Calculated properties

We ran PBEsol on arsenopyrite (iron arsenic sulfide) (+2% biaxial strain in the (100) plane, other dimensions held) and found that its mean NN distance is 2.253 angstrom, its shortest As–neighbor distance in the first coordination shell is 2.394 angstrom and its longest center-to-vertex distance in the As coordination polyhedron is 2.429 angstrom.

When rhombohedral Se1 Sn2 Te1 (R$\bar{3}$m) (+4.5% uniaxial strain along [1-100], other dimensions held) is calculated with PBE, the mean NN distance is 3.113 angstrom, the shortest Sn–neighbor distance in the first coordination shell is 3.051 angstrom and the longest center-to-vertex distance in the Sn coordination polyhedron is 3.263 angstrom.

When trigonal As2 Ge2 Te5 (P$\bar{3}$m1) (+2.4% biaxial strain in the (0001) plane, other dimensions held) is calculated with rVV10, the mean NN distance is 3.001 angstrom, the shortest As–neighbor distance in the first coordination shell is 2.927 angstrom and the longest center-to-vertex distance in the As coordination polyhedron is 3.137 angstrom.

When monoclinic Pt1 Si2 Ti1 (Pm) (+3% uniaxial strain along [100], other dimensions held) is calculated with PBEsol, the mean NN distance is 2.506 angstrom, the shortest Ti–neighbor distance in the first coordination shell is 2.547 angstrom and the longest center-to-vertex distance in the Ti coordination polyhedron is 3.116 angstrom.

We ran LDA on hexagonal Ag1 Au2 Sn1 (P$\bar{6}$m2) (+2% biaxial strain in the (0001) plane, other dimensions held) and found that its mean NN distance is 2.754 angstrom, its shortest Sn–neighbor distance in the first coordination shell is 2.819 angstrom and its longest center-to-vertex distance in the Sn coordination polyhedron is 2.819 angstrom.

We ran r2SCAN on monoclinic Cd1 Te2 Zn1 (Cm) (+3% biaxial strain in the (001) plane, other dimensions held) and found that its mean NN distance is 2.749 angstrom, its shortest Cd–neighbor distance in the first coordination shell is 2.857 angstrom and its longest center-to-vertex distance in the Cd coordination polyhedron is 2.885 angstrom.

When a two-dimensional (2D) nanosheet of tantalum disulfide (+1.5% biaxial strain in its plane) is calculated with PBEsol, the mean NN distance is 2.470 angstrom, the geometric thickness (center to center of the outermost atoms) is 3.030 angstrom, the shortest Ta–neighbor distance in the first coordination shell is 2.470 angstrom and the longest center-to-vertex distance in the Ta coordination polyhedron is 2.470 angstrom.

We ran PBEsol on rhombohedral Cd1 Mg1 Se2 (R$\bar{3}$m) (on the lattice of MgZnSe2) and found that its mean NN distance is 2.664 angstrom and its average of the 6 shortest interatomic distances from the Cd site is 2.724 angstrom.

We ran PBEsol on HfZr2SiO8 (I-42m) (on the lattice of HfZr2TiO8) and found that its mean NN distance is 1.903 angstrom and its average of the 4 shortest interatomic distances from the Si site is 1.683 angstrom.

We ran PBE+D3(BJ) on Co5SbO12 (C2/m) (+2.25% shear strain between [010] and [001]) and found that its mean NN distance is 1.895 angstrom, its shortest Sb–neighbor distance in the first coordination shell is 2.013 angstrom and its longest center-to-vertex distance in the Sb coordination polyhedron is 2.015 angstrom.

We ran PBE on bunsenite (nickel(II) oxide) (+2.4% biaxial strain in the (001) plane, other dimensions held) (remark: not the ground state) and found that its mean NN distance is 2.103 angstrom, its shortest Ni–neighbor distance in the first coordination shell is 2.103 angstrom and its longest center-to-vertex distance in the Ni coordination polyhedron is 2.153 angstrom.

When tetragonal Ag1 Au1 Sn1 (I4/mmm) (+3% uniaxial strain along [110], other dimensions held) is calculated with PBEsol, the mean NN distance is 2.786 angstrom, the shortest Ag–neighbor distance in the first coordination shell is 2.864 angstrom and the longest center-to-vertex distance in the Ag coordination polyhedron is 3.115 angstrom.